Computed values

compound  space group  system  functional  remark  ΔE_f [eV atom⁻¹]  lab value
BiN4Sc3  C2/m  -  PBEsol  -  -1.29  -
CdO2Sn  Cmc21  -  rev-vdW-DF2  -  -1.25  -
Ge4SSe3  Pmmm  -  SCAN  -  -0.18  -
Fe6Ge6Hf  P6/mmm  spins ferromagnetic  PBE  doubtful: it includes the strain energy of another functional's geometry  -0.21  -
PtSe4Sn  P-3m1  -  rVV10  -  -0.32  -
Si5Sn  I-4m2  -  LAK  -  0.12  -
NbP  Fm-3m  -  PBE  doubtful: it includes the strain energy of another functional's geometry  -0.63  -
NbO3Pb  Pm-3m  -  r2SCAN  -  -2.22  -
MgZnBr4  Cmmm  -  RPBE  -  -1.19  -
Al2GaInO6  R3  -  SevenNet-l3i5 (machine-learned potential)  -  -2.30  -
AgHgAsS3  Cc  -  r2SCAN  -  -0.20  -
Zn4SSe2Te  Pm  -  PBE  -  -0.63  -
Se4SnV  P-3m1  -  PBE  doubtful: it includes the strain energy of another functional's geometry  -0.44  -
AlGaIn2P4  Pmm2  -  PBE  -  -0.36  -
Al2O2Se  I4/mmm  -  RPBE  -  -1.63  -
In4S2SeTe  P3m1  -  PBE+D3(BJ)  -  -0.45  -
Br2MoP2W  P-6m2  -  PBE  doubtful: it includes the strain energy of another functional's geometry  0.06  -
AlGa4InSb6  P3m1  -  MS2  doubtful: it includes the strain energy of another functional's geometry  -0.12  -
CHf3N2  C2/m  C2/m order with 39% unlike pairs  AM05  doubtful: it includes the strain energy of another functional's geometry  -1.73  -
GaInSe2  P-6m2  -  PET-OMAD-S+D3(BJ) (machine-learned potential)  -  -0.45  -
CrW7  C2/m  -  r2SCAN  -  0.08  -
Ti2PdZn  P4/mmm  -  SCAN  doubtful: it includes the strain energy of another functional's geometry  -0.43  -
C2MoSi  P3m1  -  PET-OMat-S (machine-learned potential)  -  0.28  -
CrHfN2  P3m1  -  PBE  doubtful: it includes the strain energy of another functional's geometry  -0.76  -
Ni3Ag2CuSn2  Pmm2  -  MACE-MPA-0 (machine-learned potential)  doubtful: it relaxed to a cell whose proportions differ from the given one's by over 8%  -0.02  -
Li2NbS6Ta  R3  -  SevenNet-0 (machine-learned potential)  -  -0.99  -
N2NbTi  P-6m2  -  PBE  -  -1.38  -
O6Pb2SnTi  R3m  -  PBE  -  -1.80  -
AsBrMg2  P3m1  -  LDA  -  -0.89  -
MoC  P63/mmc  -  LDA  doubtful: it includes the strain energy of another functional's geometry  -0.07  MoC (simple hexagonal, P-6m2): formation enthalpy -8.4 kJ/mol (298 K)
Rb4SrMn3F12  R-3m  -  PBE+U  -  -3.16  -
SrZn2Ga2  P4/nmm  -  SevenNet-l3i5 (machine-learned potential)  -  -0.36  -